Q: What does BEEF-vdW give for Sr5BiAs2 (space group I4/mcm, no. 140)?
A: The DOS near EF (about ±0.4 eV) is 0.301 states/eV per atom.

Task: estimate the MACE-MPA-0 (machine-learned potential) result for the neutral point defect V_Cd (site 3 of 4) in Cd4ZnSeTe4 (space group Cm, no. 8) (30 atoms per supercell, pure elements as reference).
Answer: formation enthalpy 1.5 eV

Q: What does HISS give for Co2PdNi (space group P-6m2, no. 187)?
A: The computed VBM–CBM gap is 0.0 eV.

Q: What does HSE06 give for the (11-20) surface plane of KLiTlSb (space group R3m, no. 160) (slab thickness = 4.7 Å)?
A: The E_vac − E_CBM is 2.6 eV.

Task: estimate the SCAN+rVV10 result for ScTiNi (space group P-62m, no. 189).
Answer: DOS near EF (about ±0.4 eV) 0.796 states/eV per atom

Q: What does HSE06+D3(BJ) give for HfTiSe2Te2 (space group Cm, no. 8)?
A: The DOS near EF (about ±0.2 eV) is 0.120 states/eV per atom.

Task: estimate the PET-OMAD-S (machine-learned potential) result for HfZr7N4 (space group P3m1, no. 156).
Answer: bulk modulus K 146 GPa

Task: estimate the MACE-MPA-0 (machine-learned potential) result for the neutral point defect V_Nb in Nb3C2 (space group R-3c, no. 167) (C-rich environment, 40 atoms per supercell).
Answer: formation enthalpy 3.3 eV

Q: What does HSE06 give for the (110) surface plane of ScNbO4 (space group C2/m, no. 12) (slab thickness = 11.1 Å)?
A: The mean nearest-neighbour (NN) spacing is 1.900 Å, the geometric slab thickness excluding atomic radii is 10.15 Å and the minimum interatomic distance is 1.796 Å.

Q: What does PBEsol+D3(BJ) give for Mg5Sb (space group Cmmm)?
A: The DOS near EF (about ±0.2 eV) is 0.409 states/eV per atom.

Q: What does r2SCAN+D4 give for the (100) surface plane of Hg3Zn2Te5 (space group Imm2, no. 44) (slab thickness = 8.9 Å)?
A: The E_vac − E_CBM is 4.0 eV.

Q: What does r2SCAN+SOC give for the neutral point defect V_Ru in BaRuRhP2 (space group I-4m2, no. 119) (calculated in a cell of 25 atoms)?
A: The DOS near EF (about ±0.4 eV) is 0.398 states/eV per atom.